DFT results

With r²SCAN, we obtain for interstitial Al in amorphous HfSiO4 (defect charge +1, ensemble average over cells) (remark: not checked against measurements; a learned potential made the glass) a ΔE‡ for 10 Å migration from the lowest-energy site of 2.59 eV.
With HSE06-D3(BJ)//r2SCAN+rVV10 with a ωB97M-V cluster correction, we obtain for the etch step Cl2(g) → Cl (on a further Si) + Cl (on a further Si), with the surface's Si-Si parted (the first reaction of Cl2 near the Si-Si back bond of (*Si)SiF3; once the site has reacted with 2 F2) on Si(100)-(2×1), with one F on each dimer atom (1.18 nm² cell) (remark: r2SCAN+rVV10 missed its lab check on barriers; a lower path may exist; another bond may react more easily) a reaction barrier measured from the adsorbed initial state of 0.81 eV, a barrier height relative to the separated reactants of 0.60 eV, an Ea,rev of 4.38 eV and an effective barrier (largest energy rise from an earlier to a later state along the pathway) of 0.81 eV.
With r2SCAN on HSE06 geometries, we obtain for fluorine on the oxygen site complexed with magnesium on the indium site in bixbyite In2O3 (net charge +1, electron spin 1/2, host In site with 6 bonds to O averaging 2.18 Å, symmetry close to C1) a total spin population on the F atoms of 0.00 electrons, a total spin population on the In atoms of -0.03 electrons, a total spin population on the Mg atoms of 0.00 electrons and a total spin population on the O atoms of 1.03 electrons.
With r2SCAN-D4//PBE0-D3(BJ), we obtain for the gas-phase reaction AsH2Et → AsH3 + C2H4 (remark: not checked against measurements) a one-step activation enthalpy at 298 K of 241.3 kJ/mol.
With rev-vdW-DF2//r2SCAN+rVV10, we obtain for the etch reaction Cu(s) + Hhfac(g) → Cu(hfac)(g) + 0.5 H2(g) of elemental Cu in bulk form [Fm-3m] (remark: only r2SCAN+rVV10 has a lab check's verdict) a ΔE_rxn per atom removed (overall reaction) of 2.04 eV.
With r2SCAN+rVV10, we obtain for Al/Sc co-doped o-HfO2 (nonpolar Pbcn, 3.12 cation% Al, 3.12 cation% Sc, 1.56% of O sites vacant for charge compensation) (0 GPa, Hf30AlScO63 quasirandom supercell, single configuration) an effective CN of O of 2.9 and an average first-shell bond length of O of 2.070 Å.
Calculations on a C atom (in C12H13Ru; bonded to H, 2 C and Ru; C-C 1.42 to 1.46 Å, C-Ru 2.39 Å; one of 6 alike) of reacted (benzene)(1,3-cyclohexadiene)ruthenium (split into C12H13Ru (on Ru) and H (on Ru)) on clean Ru(0001) (coverage 0.99 × 10¹⁴ cm⁻²) with PBEsol ΔSCF on r2SCAN+rVV10 geometries (remark: not checked against measurements; other products may be lower) yield a core-level C 1s binding-energy shift (relative to C bonded to H, 2 C and Ru in gaseous Ru(C6H6)(chd), 1.41, 1.42 and 2.24 Å from its heavy neighbours, after adding the adsorbate-free surface's work function) of -0.87 eV.
With PBE0-D3(BJ)//ωB97X-D3(BJ), we obtain for gas-phase ion-pair production with cation rearrangement (e⁻ + SiCl3(NSi2H6) → SiCl3⁻ + NSi2H6⁺ + e⁻) (remark: not checked against measurements) a thermochemical threshold at 0 K of 7.81 eV.
With HSE06 on r2SCAN geometries, we obtain for a hydroxyl's H at an O vacancy holding two H (charge +2) in a-InGaZnO4 cooled at a rate of 3 × 10¹² K/s (remark: such values missed their lab check, which had only other elements; a learned potential made the glass; some sites include a lasting rearrangement of the glass) an absolute ²H quadrupole coupling constant C_Q, averaged over 7 sites of 0.252 MHz, a ²H C_Q magnitude (min. of 7 sites) of 0.197 MHz, a ²H nuclear quadrupole coupling constant C_Q (absolute value, maximum over 7 sites) of 0.296 MHz and a 1σ spread in the magnitude of C_Q(²H) across 7 sites of 0.033 MHz.
Calculations on the silylation channel of the gas-phase MoO2F2 + SiH4 reaction leading to MoO2(SiH3)F + HF with transition-state theory with Eckart tunneling on ωB97M-V//ωB97X-D3(BJ) (remark: not checked against measurements) yield a log10(k∞/k_coll) at 100 °C of -27.2, a log10(k∞/k_coll) at 200 °C of -22.2, a log10(k∞/k_coll) at 300 °C of -18.9 and a log10(k∞/k_coll) at 400 °C of -16.5.
Calculations on Nd-substituted polar orthorhombic HfO2 with Nd on 6.25% of cation sites and 1.56% of the O sites vacant to compensate it (coherently strained (001) film, +2% biaxial, disorder represented by one Hf30Nd2O63 quasirandom cell, single ferroelectric domain, 1-axis long, 3-axis parallel to the fluorite-referenced polarization) with LDA (remark: not checked against measurements) yield an effective d33 of a film clamped by its substrate, along the film normal of -6.06 pm/V.
With r2SCAN+rVV10, we obtain for the reaction B2H6 → B2H6* (in which its B-H bond parts) on amorphous Si3N4 surface with 4.3 NH2 nm⁻² and 4.3 NH nm⁻² (1.16 nm² of surface per supercell) (remark: its edge-sharing tetrahedra may be unusually reactive; one patch of a glass that a learned potential made; other bonds change too; the slab has a lower form) a B–N bond length of the newly formed bond in the product of 1.60 Å.
Calculations on the gas-phase reaction In(CH2Ph)Cl2 → InCl2 + CH2Ph with ωB97M-V//PBE0-D3(BJ) (remark: not checked against measurements) yield a BDE at 298 K of 209.8 kJ/mol, a ΔrG (298 K, 1 bar) of 159 kJ/mol, a ΔrG (500 K, 1 bar) of 120 kJ/mol and a ΔrG (700 K, 1 bar) of 82 kJ/mol.
Calculations on Cl on C's site in C [Fd-3m] (charge +1, no free-carrier scattering, 1e20 defects/cm³) with PBEsol (partly with r2SCAN force constants) + T-matrix and Boltzmann transport (remark: the same calculation in r2SCAN missed its lab check on dopants that give free carriers; from a small supercell, whose images affect the defect strongly; the force constants are rough) yield a suppression of the phonon thermal conductivity at room temperature of 80 % and an increase in inverse thermal conductivity at room temperature of 1.7 m K/kW.
With r²SCAN, we obtain for interstitial silver in 4H-CSi (total magnetic moment 1 μB for q = +2 and 0 μB for q = +1, metastable configuration at q = +1) (remark: such values missed their lab check) a luminescence band width at 0 K for capture of an electron by the defect with charge +2 of 0.34 eV.
Calculations on H2 adsorbed on a full inhibitor layer of trimethoxy(propyl)silane (bound by Si(nPr)(OMe)3 + H* → SiC5H13O2* + CH4O; 1.6 per nm²) on a-Ta2O5 with a surface OH coverage of 4.7 per nm² (1.27 nm² surface unit cell, gas-phase pressure of 10 Pa) with transition-state theory on ωB97M-V//r2SCAN+rVV10 (remark: r2SCAN+rVV10 missed its lab check on layers' densities and losses; one patch of a glass that a learned potential made; the slab has a lower form) yield a lg θeq for molecular adsorption at 250 °C, with no reactions considered of -8.5.
Calculations on La_Zr–V_O pair at the 180° (010) DW in polar o-phase ZrO2 (Pca2_1) (tetragonal order retained and polar layers in registry across the DW, defect charge +1, sites (0, 0, 0) and (-0.25, -0.25, 0.25) of the nonpolar reference cell, O site coordination 3, 1 pair/54 Å² of DW, DW propagation by intra-tetrahedral O displacement) with r2SCAN on r2SCAN+rVV10 geometries (remark: not checked against measurements) yield a clean-wall barrier for an equal wall area of 0.056 eV.
With r2SCAN + T-matrix and Boltzmann transport, we obtain for tantalum on the boron site in zinc-blende BP (neutral charge state, spin moment 2 μB, defect density 1×10²⁰ cm⁻³) (remark: this method missed its lab check; leaves out scattering by the defect's spin or reorientation) a κph at room temperature for a 20 nm phonon-boundary scattering length of 24.2 W/mK, a κph at room temperature for a 100 nm phonon-boundary scattering length of 48.6 W/mK and a κph at room temperature for a 1000 nm phonon-boundary scattering length of 71.4 W/mK.
With r2SCAN ΔSCF on HSE06 geometries, we obtain for a Ge atom (bonded to 4 O at 1.74 to 1.75 Å; 4.4 Å into the amorphous GeO2 from the interface) in a stack of Ge(001) with an overlayer of GeO2 (model 2) (remark: atoms' shifts narrowly missed their lab check; one small model of the interface; includes this model's interface dipole) a germanium 2p binding energy minus its average over the interior of the Ge layer of 2.13 eV.
With r²SCAN, we obtain for C on Si's site next to Mg on Si's site in α-quartz SiO2 [P3221] (charge -1, C1 symmetry, local vibrational mode: the 2nd highest of 2) (remark: its lab check passed, but had no case like this) a harmonic isotope shift ν(¹³C) − ν(¹²C) for substitution of the defect C atom of -32.4 cm⁻¹.
With r²SCAN, we obtain for AlNi [No. 221] (under [110] uniaxial compressive stress) a transverse strain along [001] at 0.8% compressive strain of 0.6 %, a transverse strain along [001] at 2% compressive strain of 1.6 %, a transverse strain along [001] at 4% compressive strain of 3.8 %, a transverse strain along [001] at 6% compressive strain of 6.1 %, a transverse strain along [001] at 8% compressive strain of 8.8 % and a transverse strain along [001] at 10% compressive strain of 11.7 %.
Calculations on interstitial H in rutile TiO2 [P42/mnm] (charge 0, spin 1/2, about C1 symmetry, nucleus: O with 3 Ti at 1.89 to 2.05 Å, 2.05 Å from the atom with the most spin) with DD-PBE0 on HSE06 geometries yield an isotropic ¹⁷O hyperfine constant A_iso of 2.93 MHz, an anisotropic part b of the ¹⁷O hyperfine interaction (A∥ = a_iso + 2b) of -1.55 MHz and a Voronoi atomic spin population ρ of 0.013 electrons.
Calculations on Ti(NH)Br3(ads) → TiBr3(ads) + NH(ads) on mixed-terminated (N/Ti) TiN(100) with RPBE//rev-vdW-DF2 yield a reaction barrier measured from the adsorbed reactant of 2.52 eV.
Calculations on a Zn atom (bonded to 4 O at 1.87 to 2.05 Å) in amorphous indium gallium zinc oxide with an atomic ratio of In:Ga:Zn = 4:2:3 (defect-free quenched configuration #2) with HSE06 on r2SCAN geometries (remark: such values missed their lab check; a learned potential made the glass) yield a ⁶⁷Zn quadrupole coupling C_Q (eQV_zz/h) of 22.2 MHz.